At the rVV10 level, La2SnBr2 in R-3m (+2% biaxial strain in the (0001) plane, other dimensions held) shows a calculated lowest direct bandgap of 0.501 eV. At the SevenNet-0 (machine-learned potential) level, ScHf<sub>2</sub>VC<sub>4</sub> in P2/m ((010) biaxial strain, ε = -1.5%) shows a volume of 11.5 Å³ per atom. At the SevenNet-0 (machine-learned potential) level, Ge<sub>2</sub>SeTe in Cm ((001) biaxial strain, ε = -1.5%) shows a strain energy per atom of 1.434 meV atom⁻¹ and an avg. in-plane stress (+ = tension) of -0.553 GPa. At the PET-OMat-S (machine-learned potential) level, SiTa in I-4m2 shows a volume of 16.8 Å³ per atom.